quartz (SiO2) (P3_221), F–C complex (F(i)–C(O)), charge +1, C1 symmetry, local vibrational mode: the 2nd highest of 2, an asymmetric Si-C-Si stretch, in a phonon gap by PBEsol at r²SCAN's lattice (remark: its lab check passed, but had no case like this) → harm. freq. 945 cm⁻¹
otherwise H-covered Si(001)-2×1, band of the wag of AsH2 bonded to Ge (one mode per cell) at the reacting site after the step AsH3(g) → AsH2* + H* (at the two atoms of one dimer (bare Ge and bare Ge)), 2.4 nm² cell by r²SCAN+rVV10 (remark: the product may have lower forms) → harm. freq. 591 cm⁻¹, harmonic frequency of the deuterated isotopologue (D replacing H) 426 cm⁻¹